Simulation summary

mBEEF gives S_Br (next to 2 In and 4 K) in K4InBr5 (space group I4/m) (1 in 20) a net spin magnetisation per cell of 1 μ_B and a highest spin magnetic moment among all atomic sites of 0.188 μ_B. vdW-DF predicts that C_O in akimotoite (magnesium metasilicate) (space group R-3) (1 in 42) has a net spin magnetisation per cell of 2 μ_B and a highest spin magnetic moment among all atomic sites of 1.388 μ_B. DFT-HSE06 gives Mn_Fe in Ruddlesden-Popper Sr3Fe2O6 (space group I4/mmm) (1 in 8) (remark: not the ground state) a net spin magnetisation per cell of 39 μ_B and a highest spin magnetic moment among all atomic sites of 3.995 μ_B. DFT-PBEsol gives Zr_Nb in YNbO4 (yttrium orthoniobate) (space group P2/c) (1 in 4) a net spin magnetisation per cell of 0.945 μ_B and a highest spin magnetic moment among all atomic sites of 0.182 μ_B. DFT-PBEsol predicts that Si substituting for Mo (4-fold site) in beta′-MoO3 (space group P21/c) (1 in 8) has a net spin magnetisation per cell of 2 μ_B and a highest spin magnetic moment among all atomic sites of 0.658 μ_B. HSEsol gives V_O^× in SrCoSeO6 (space group P312) (27-atom cell) a net spin magnetisation per cell of 3 μ_B and a highest spin magnetic moment among all atomic sites of 1.669 μ_B. DFT-r2SCAN gives Fe_In in rock-salt indium mononitride (space group Fm-3m) (1 in 16) a net spin magnetisation per cell of 5 μ_B and a highest spin magnetic moment among all atomic sites of 3.948 μ_B. r2SCAN+D3(BJ) gives a neutral Y-on-In antisite (site 1 of 2) in KYIn2I6 (space group R3) (30-atom cell) a net spin magnetisation per cell of 2 μ_B and a highest spin magnetic moment among all atomic sites of 0.420 μ_B. DFT-r2SCAN gives S_O (2-fold site) in NiZnGeO4 (space group Cmcm) (1 in 16) (remark: not the ground state) a net spin magnetisation per cell of 8 μ_B and a highest spin magnetic moment among all atomic sites of 1.702 μ_B. DFT-PBEsol predicts that Hf_Bi in zircon-type bismuth vanadium tetraoxide (1 in 6) has a net spin magnetisation per cell of 1 μ_B and a highest spin magnetic moment among all atomic sites of 0.160 μ_B. BEEF-vdW gives a neutral N vacancy in K3H2GeNO3 (space group P-1) (40-atom cell) a net spin magnetisation per cell of 0.926 μ_B and a highest spin magnetic moment among all atomic sites of 0.044 μ_B. DFT-PBEsol predicts that Bi_Se in ordered Mg0.5Cd0.5Se (space group P-4m2) (1 in 16) has a net spin magnetisation per cell of 1 μ_B and a highest spin magnetic moment among all atomic sites of 0.251 μ_B.